r2SCAN+rVV10 on r2SCAN geometries run on chlorinated α-Al2O3(0001), with 5.1 terminal Cl and 5.1 bridging OH per nm², recoil ejection of OH from the surface, kick along the outward normal to the group OH as a whole, which has 3 O-Al bonds to the surface and whose O lies 2.63 Å below the highest atom, 1.37 nm² cell at 0 K (remark: not checked against measurements) finished: frozen-atom removal energy (to take neutral OH far away with every atom frozen) = 7.14 eV
PBEsol on r2SCAN geometries run on surface obtained by adding 4.8 S atoms per nm² to bare Mo(110), recoil ejection of MoS from the surface, kick along the outward normal to the group MoS as a whole with ligands that it shared with its neighbours, which has 10 Mo-Mo, 1 Mo-S and 2 S-Mo bonds to the surface and whose Mo lies 1.74 Å below the highest atom, 0.84 nm² cell at 0 K (remark: the same calculation in r2SCAN missed its lab check on differences between elements' cohesive energies) finished: frozen-atom removal energy (to take neutral MoS far away with every atom frozen) = 11.73 eV
r2SCAN+rVV10 on r2SCAN geometries run on surface obtained by adding 1.3 N atoms per nm² to bare Ru(0001), recoil ejection of N from the surface, kick along the outward normal to the N atom, which has 3 N-Ru bonds to the surface and is outermost, 0.76 nm² cell at 0 K (remark: the same calculation in r2SCAN missed its lab check on differences between elements' cohesive energies) finished: frozen-atom removal energy (to take neutral N far away with every atom frozen) = 6.36 eV
r2SCAN+rVV10 on r2SCAN geometries run on surface obtained by adding 7.3 H atoms per nm² to bare Al(111), recoil ejection of AlH from the surface, kick along the outward normal to the group AlH as a whole, which has 2 Al-Al and 3 Al-H bonds to the surface and whose Al lies 1.58 Å below the highest atom, 0.83 nm² cell at 0 K (remark: the same calculation in r2SCAN missed its lab check on differences between elements' cohesive energies) finished: frozen-atom removal energy (to take neutral AlH far away with every atom frozen) = 4.88 eV
r2SCAN+rVV10 on r2SCAN geometries run on H-terminated 4H-SiC(0001) with one H bonded to every topmost Si, recoil ejection of H from the surface, kick along the outward normal to the H atom, which has 1 H-Si bond to the surface and is outermost, 0.98 nm² cell at 0 K (remark: not checked against measurements) finished: frozen-atom removal energy (to take neutral H far away with every atom frozen) = 3.96 eV
PBEsol on r2SCAN geometries run on reconstructed m-HfO2(001), clean until 2.8 O per nm² were replaced by S, recoil ejection of Hf from the surface, kick along the outward normal to the Hf atom, which has 4 Hf-O and 2 Hf-S bonds to the surface and lies 1.16 Å below the highest atom, 1.06 nm² cell at 0 K (remark: not checked against measurements) finished: frozen-atom removal energy (to take neutral Hf far away with every atom frozen) = 22.01 eV
RPBE on r2SCAN geometries run on initially bare Cu(111), then modified (added F: 9.1 per nm²), recoil ejection of Cu from the surface, kick along the outward normal to the Cu atom, which has 9 Cu-Cu and 2 Cu-F bonds to the surface and lies 1.33 Å below the highest atom, 0.66 nm² cell at 0 K (remark: the same calculation in r2SCAN missed its lab check on differences between elements' cohesive energies) finished: frozen-atom removal energy (to take neutral Cu far away with every atom frozen) = 3.21 eV
RPBE on r2SCAN geometries run on TiN(100), initially bare, with N swapped for 2 O at 11.2 nm⁻², recoil ejection of TiO from the surface, kick along the outward normal to the group TiO as a whole with ligands that it shared with its neighbours, which has 4 Ti-O and 2 O-Ti bonds to the surface and whose Ti lies 0.44 Å below the highest atom, 0.71 nm² cell at 0 K (remark: not checked against measurements) finished: frozen-atom removal energy (to take neutral TiO far away with every atom frozen) = 9.40 eV
PBEsol on r2SCAN geometries run on initially bare cubic TaN(100), then modified (added Cl: 1.3 per nm²), recoil ejection of Cl from the surface, kick along the outward normal to the Cl atom, which has 1 Cl-Ta bond to the surface and is outermost, 0.77 nm² cell at 0 K (remark: not checked against measurements) finished: frozen-atom removal energy (to take neutral Cl far away with every atom frozen) = 4.70 eV
RPBE on r2SCAN geometries run on AlN(0001) with three F for every four top Al atoms, recoil ejection of AlF from the surface, kick along the outward normal to the group AlF as a whole with ligands that it shared with its neighbours, which has 3 Al-N, 1 Al-F and 1 F-Al bonds to the surface and whose Al lies 1.69 Å below the highest atom, 1.00 nm² cell at 0 K (remark: not checked against measurements) finished: frozen-atom removal energy (to take neutral AlF far away with every atom frozen) = 10.03 eV
HSE06 on r2SCAN geometries run on F- and NH-bearing β-Si3N4(0001) (6.0 and 6.0 per nm² respectively), recoil ejection of H from the surface, kick 25° from the outward normal at a random open azimuth to the H atom, which has 1 H-N bond to the surface and lies 0.45 Å below the highest atom, 1.50 nm² cell at 0 K (remark: not checked against measurements) finished: frozen-atom removal energy (to take neutral H far away with every atom frozen) = 5.13 eV
r²SCAN run on HCl-treated Si(110) (starting termination of one H per top Si, uptake of 3.2 HCl per nm²), recoil ejection of SiHCl2 from the surface, kick along the outward normal to the group SiHCl2 as a whole, which has 1 Si-Si bond to the surface and whose Si lies 1.43 Å below the highest atom, 1.25 nm² cell at 0 K (remark: this method missed its lab check on differences between elements' cohesive energies) finished: frozen-atom removal energy (to take neutral SiHCl2 far away with every atom frozen) = 2.88 eV
r2SCAN+rVV10 on r2SCAN geometries run on fluorinated wurtzite ZnO(0001), with 5.6 bridging F per nm², recoil ejection of F from the surface, kick along the outward normal to the F atom, which has 3 F-Zn bonds to the surface and lies 0.01 Å below the highest atom, 1.08 nm² cell at 0 K (remark: not checked against measurements; not converged with the k-mesh) finished: frozen-atom removal energy (to take neutral F far away with every atom frozen) = 5.47 eV
RPBE on r2SCAN geometries run on clean Ir(111), recoil ejection of Ir from the surface, kick 25° from the outward normal at a random open azimuth to the Ir atom, which has 9 Ir-Ir bonds to the surface and is outermost, 0.76 nm² cell at 0 K (remark: the same calculation in r2SCAN missed its lab check on differences between elements' cohesive energies) finished: frozen-atom removal energy (to take neutral Ir far away with every atom frozen) = 8.05 eV